1. Cu2Si2U [I4/mmm, tetragonal], (101) facet, outermost layer half a layer of U, subsurface Cu: r²SCAN specific surface energy 1.76 J m⁻²
2. BaO6Sr5 [C2/m, monoclinic], (131) facet, outermost layer BaO6Sr5, subsurface BaO6Sr5: r²SCAN specific surface energy 0.57 J m⁻²
3. NaBC4O8 [Cmcm], (001) surface, ending in O over O and C: r²SCAN specific surface energy 0.12 J m⁻²
4. CuPrSb2 [P4/nmm, tetragonal], (001) facet, outermost layer half a layer of Sb, subsurface Pr: r²SCAN specific surface energy 0.81 J m⁻²
5. B4Ir5Sr2 [Fmmm, orthorhombic], (111) facet, outermost layer half a layer of Ir, subsurface Sr: r²SCAN specific surface energy 1.89 J m⁻²
6. Hf2NiP [P21/m, monoclinic], (001) facet, outermost layer Hf, subsurface P: r²SCAN specific surface energy 2.52 J m⁻²
7. CuC2NH2Br [P-1, triclinic], (01-1) facet, outermost layer H, subsurface Br: r2SCAN+rVV10 specific surface energy 0.15 J m⁻²
8. Ag2InSbS4 [Pmn21], (010) surface, ending in Ag2S2 over Sb: r2SCAN+rVV10 specific surface energy 0.32 J m⁻²
9. EuGa [C2/m, monoclinic], (100) facet, outermost layer Eu, subsurface Eu and 2 Ga: r²SCAN specific surface energy 0.80 J m⁻²
10. BaO2Zn [Cmcm, orthorhombic], (130) facet, outermost layer Zn, subsurface Ba: r²SCAN specific surface energy 0.66 J m⁻²
11. LaAgTiO4 [P4/nmm], (101) surface, ending in O over La: r²SCAN specific surface energy 0.84 J m⁻²
12. DyNiP [P63/mmc, hexagonal], (10-10) facet, outermost layer half a layer of Dy, subsurface NiP: r²SCAN specific surface energy 2.01 J m⁻²
13. NdSbSc [I4/mmm, tetragonal], (103) facet, outermost layer half a layer of Sc, subsurface Sb: r2SCAN+rVV10 specific surface energy 1.28 J m⁻²
14. hexagonal perovskite Ba3MgO9Ru2, (10-10) facet, outermost layer half a layer of Ba2Mg2, subsurface O: r²SCAN specific surface energy 1.08 J m⁻²
15. CsO12Se2Ta3 [P-3m1, trigonal], (10-12) facet, outermost layer O, subsurface O and Se: r²SCAN specific surface energy 0.62 J m⁻²
16. A15 IrTi3 [Pm-3n, cubic], (110) facet, outermost layer half a layer of Ti, subsurface Ti and Ir: r²SCAN specific surface energy 2.18 J m⁻²
17. D022 Pd3Ta [I4/mmm, tetragonal], (101) facet, outermost layer half a layer of Pd, subsurface Pd and Ta: r²SCAN specific surface energy 2.35 J m⁻²
18. PTeY2 [P63/mmc, hexagonal], (10-11) facet, outermost layer half a layer of P, subsurface Te: r2SCAN+rVV10 specific surface energy 1.23 J m⁻²
19. S6SnTe2 [C2/m, monoclinic], (100) facet, outermost layer Te, subsurface 2 S: r2SCAN+rVV10 specific surface energy 0.30 J m⁻²
20. Fe2Si3Zr3 [Cmcm, orthorhombic], (010) facet, outermost layer 2 Zr, subsurface 2 Si: r²SCAN specific surface energy 1.74 J m⁻²
21. Pb3SnTe4 [P4/mmm, tetragonal], (110) facet, outermost layer Pb3SnTe4, subsurface Pb3SnTe4: r2SCAN+rVV10 specific surface energy 0.34 J m⁻²
22. O2RbYb [R-3m, rhombohedral], (10-14) facet, outermost layer O, subsurface RbYb: r²SCAN specific surface energy 0.56 J m⁻²
23. B1 SeZn, (100) facet, outermost layer SeZn, subsurface SeZn: r²SCAN specific surface energy 0.26 J m⁻² [experiment: SeZn (F-43m): surface energy 0.6 J/m² ((110) face, fracture energy, fracture experiments)]
24. LaNiP [P63/mmc, hexagonal], (0001) facet, outermost layer half a layer of La, subsurface NiP: r²SCAN specific surface energy 1.49 J m⁻²
25. AuNb [Cmme, orthorhombic], (001) facet, outermost layer Au, subsurface Nb: r²SCAN specific surface energy 1.08 J m⁻²
26. C15H16AgN3O3S [P-1], (100) surface, ending in H (out of CH3S) over half a plane of H, C, half a plane of H, CH2S (out of CH3S) and C: r2SCAN+rVV10 specific surface energy 0.12 J m⁻²
27. GdAlO3 perovskite [Pnma], (001) surface, ending in 2 O over O: r²SCAN specific surface energy 1.76 J m⁻²
28. TlFe2S2 [Cmcm], (150) surface, ending in S over TlFe2: r²SCAN specific surface energy 0.50 J m⁻²
29. BaO24P6Zr4 [R-3, rhombohedral], (10-14) facet, outermost layer O, subsurface Zr2O2: r²SCAN specific surface energy 1.11 J m⁻²
30. ZrPt [Pm-3m], (100) surface, ending in half a plane of Pt over Zr: r²SCAN specific surface energy 1.33 J m⁻²
31. orthorhombic Bi2O5Si [Cmc21, orthorhombic], (110) facet, outermost layer Bi, subsurface O: r²SCAN specific surface energy 0.79 J m⁻²
32. CuF6Sr [R-3m, rhombohedral], (10-10) facet, outermost layer F, subsurface 2 F and SrCu: r²SCAN specific surface energy 0.29 J m⁻²